Calculations on the (10-1) surface of Co2B2O5 [P-1] (ending in O over CoB, from the bulk band edges) with HSE06 yield an electron affinity of 2.0 eV.
Calculations on a (001)-oriented Rh2Al9 surface [P21/c, #14] (top layer Al, then 3 Al) with r2SCAN yield an electron work function of 4.0 eV.
Calculations on the O_N–N_O pair in sinoite (Si2N2O) with HSE06 yield a binding energy for p-type limit, E_F = E_v (> 0 is attractive) of -0.24 eV, a binding energy for E_F = E_v + E_g/2 (> 0 is attractive) of 1.05 eV and a binding energy for neutral defects (> 0 is attractive) of 3.60 eV.
With HSE06, we obtain for Cl on O's site in β-Ga2O3 [C2/m] a total magnetization for charge state q = +1 of 0 Bohr magnetons.
Calculations on a (010)-oriented Ba2Bi2O2S3 surface [C2/m, #12] (top layer Ba2Bi2O2S3, then Ba2Bi2O2S3, from the bulk band edges) with HSE06 yield an ionization potential of 4.6 eV.
Calculations on CuAuBr2Cl2 [C2/c, #15] with r²SCAN+rVV10 yield an exfoliation energy of 11.3 meV/Å², an E_exf per atom of 50 meV per atom and an E_exf (lower-energy stacking) of 15.6 meV/Å².
Calculations on a single Hf ↔ Ti site swap in ordered BaHf0.25Ti0.75O3 [I4mm, #107] (charge: 0) with r2SCAN (remark: Another defect let the crystal relax to a form that is 4 meV per atom lower, so the crystal is unstable at 0 K, and these numbers are for the undistorted form) yield a defect formation energy E_form of a closely spaced antisite pair of 0.06 eV.
Calculations on a (201)-oriented U2Co2Al surface [P4/mbm, #127] (top layer Co, then U) with r2SCAN yield a directionally averaged tensile surface stress of 0.5 N/m.
Calculations on the Vac_Ir defect in ullmannite-type IrSbSe [P213, #198] (under the most favorable growth conditions for the defect) with r²SCAN with HSE06 band edges (remark: further charges may be stable) yield a formation energy for E_F in the middle of the band gap of 2.36 eV.
With r²SCAN+rVV10 with HSE06 band edges, we obtain for the F_Se defect in ordered CdTe0.75Se0.25 [Pmm2, #25] a ZPL position for hole capture by a center of charge -1 of 0.83 eV, a lattice relaxation energy for hole capture by the -1 charge state of 0.37 eV, an average phonon energy for hole capture in charge state -1 of 15 meV, a HR factor S, lower limit (h⁺ capture, charge state -1) of 24.9, a classical hole capture barrier (q = -1) of 0.14 eV and a free-to-bound emission peak (radiative hole capture, initial q = -1) of 0.46 eV.
With r²SCAN with HSE06 band edges, we obtain for the Vac_O defect in KScO2 [R-3m, #166] (remark: further charges may be stable) a number of unpaired electrons (q = +2) of 0.00, a number of unpaired electrons (q = +1) of 1 and a number of unpaired electrons (q = 0) of 0.00.
Calculations on the Sn_In–Si_Ga pair in InGaZnO4 [P2/m, #10] (chemically ordered alloy) with HSE06 (remark: shallow levels aren't counted) yield an equilibrium charge state over the whole gap of 2 e.
Calculations on W on Sr's site in Ba2SrWO6 [R-3] with r²SCAN with HSE06 band edges (remark: further charges may be stable) yield a ZPL position for electron capture by a center of charge +5 of 3.48 eV, a relaxation energy for electron capture in charge state +5 of 0.34 eV, an emission peak energy for radiative electron capture in charge state +5 of 3.14 eV and an emission FWHM at 300 K for electron capture in charge state +5 of 0.31 eV.
Calculations on the (001) surface of Ag2MgF8 [P21/c] (ending in F (out of AgF) over F, Ag (out of AgF), F, F, Mg, F, F, AgF, F, F, AgF and F) with r2SCAN yield an outward relaxation of surface F atoms relative to the slab center of -1.14 Å.
Calculations on Bi2SeSI2 [Pm, #6] with HSE06 yield a computed monolayer band gap of 2.30 eV.
With HSE06, we obtain for Li on Mg's site in NH4MgPO4·6H2O [Pmn21] (remark: further charges may be stable) an E(+1/−1) - E_VBM of 1.24 eV and an E_CBM - E(+1/−1) of 5.48 eV.
With r2SCAN, we obtain for a (100)-oriented LuPt2Si2 surface [P4/nmm, #129] (top layer LuPt2Si2, then LuPt2Si2) a directionally averaged tensile surface stress of 2.9 N/m.
With r²SCAN with HSE06 band edges, we obtain for Cl on O's site in calcite-type ScBO3 [R-3c] (in the growth that favours it most) (remark: further charges may be stable) a formation energy E_f of the defect with charge +1 for a Fermi level at the top of the valence band of -1.29 eV and a formation energy E_f of the defect with charge 0 for a Fermi level at the top of the valence band of 4.13 eV.
With PBE0, we obtain for the Si_Hf–Mg_Hf pair in monoclinic HfO2 (remark: some electrons of Mg_Hf–Si_Hf(-3) may be the host's own; some electrons of Mg_Hf–Si_Hf(-4) may be the host's own; Mg_Hf–Si_Hf(-4) may not be converged) an E(−3/−4) - E_VBM of 6.01 eV.
Calculations on the N_O defect in CaSe2O5 [Pbca, #61] (8c site (0.24, 0.13, 0.77)) with r²SCAN with HSE06 band edges yield an E(0/−1) - E_VBM of 1.79 eV and an E_CBM - E(0/−1) of 3.11 eV.
Calculations on BaY2Si2O7F2 [P-1, #2] with r2SCAN yield a Si–O nearest-neighbor distance of 1.60 Å, an Y–F nearest-neighbor distance of 2.19 Å, an Y–O nearest-neighbor distance of 2.24 Å and a Ba–F nearest-neighbor distance of 2.62 Å.
Calculations on a (0001)-oriented C surface [P63/mmc, #194] (top layer C, then C and C) with r²SCAN+rVV10 yield an outward relaxation of surface C atoms relative to the slab center of 0.00 Å.
With r2SCAN, we obtain for a (110)-oriented spinel MnSc2Se4 surface (top layer a half layer of Se, then a half layer of Sc, a half layer of Se and MnScSe2, from the bulk band edges) an ionization potential of 5.9 eV.
With HSE06, we obtain for a (111)-oriented Au2O3 surface [Fdd2, #43] (top layer O, then Au, from the bulk band edges) an electron affinity of 5.3 eV.
With r²SCAN with HSE06 band edges, we obtain for the O_i defect in Sr(NO3)2 [Pa-3, #205] an E(+1/0) - E_VBM of 1.74 eV, an E_CBM - E(+1/0) of 4.14 eV, an E(0/−1) - E_VBM of 3.71 eV, an E_CBM - E(0/−1) of 2.17 eV, an E(−1/−2) - E_VBM of 4.32 eV and an E_CBM - E(−1/−2) of 1.56 eV.
Calculations on the Mg_Ti–Al_Ti pair in anatase (TiO2) with r2SCAN (remark: the host may rearrange around Al_Ti–Mg_Ti(0)) yield an E(0/−3) - E_VBM of 0.67 eV.
Calculations on VSiO3 [C2/c] with r²SCAN+U yield a distance to the convex hull of 19 meV per atom and a density of 4.01 g/cm3.
Calculations on the P_As defect in monoclinic CoAs2 (Wyck. 4e, frac. coords 0.16 0.13 0.83, defect's lowest-energy growth limit) with r²SCAN with HSE06 band edges yield a formation energy E_f of the defect with charge 0 for a Fermi level at the top of the valence band of 0.31 eV.
With HSE06, we obtain for a (100)-oriented B20 OsSi surface (top layer Os, then Si, from the bulk band edges) an ionization potential of 4.9 eV.
Calculations on a (100)-oriented K2NaMoF6 surface [Fm-3m, #225] (top layer a half layer of K2F2, then NaMoF4, from the bulk band edges) with r²SCAN+U yield an ionization potential of 4.3 eV.
Calculations on the C_P defect in CdGaPS [R3m, #160] with HSE06 yield an E(0/−1) - E_VBM of 0.06 eV and an E_CBM - E(0/−1) of 2.07 eV.
Calculations on the (10-10) surface of yuanjiangite (AuSn) (top layer Sn, then 2 Au) with r2SCAN yield an outward relaxation of surface Sn atoms relative to the slab center of -0.21 Å.